DFT results

formula & symmetry & measured & theory & formation enthalpy [eV atom⁻¹] \\
\hline
BaSrCd2O2S2 & P3m1 & - & DFT (r2SCAN) & -1.90 \\
MoOCl$_{4}$ & P$\bar{1}$, No. 2 & MoOCl4 (phase not stated): formation enthalpy -662 kJ/mol (298 K, hydrolysis calorimetry) & r2SCAN+rVV10 & -1.31 \\
Rh$_{2}$In$_{9}$ & P2$_{1}$/c, No. 14 & - & DFT (r2SCAN) & -0.29 \\
Tl5UTe5 & P-1 & - & r2SCAN+rVV10 & -0.43 \\
C$_{9}$H$_{9}$NO$_{2}$ & P$\bar{1}$, No. 2 & - & r2SCAN+rVV10 & -0.25 \\
CuReBr$_{6}$ & C2/m, No. 12 & - & r2SCAN+rVV10 & -0.38 \\
Sc$_{3}$Zn$_{4}$Al$_{2}$ & C2/m, No. 12 & - & DFT (r2SCAN) & -0.46 \\
Ti$_{3}$Ta$_{2}$Mo & P$\bar{1}$, No. 2 & - & DFT (r2SCAN) & 0.00 \\